First-principles data

AM05 predicts that silver incorporated on the palladium sublattice ($\mathrm{Ag_{Pd}}$) in cubic Pd$_2$Si (Fm$\bar{3}$m) (on 1 of 16 sublattice sites) (remark: doubtful: the average over energy may be far from the value at the Fermi level itself, and can even change the other way) has a density of states N(E) averaged over approximately E$_F$ ± 0.4 eV of 0.478 states/eV per atom.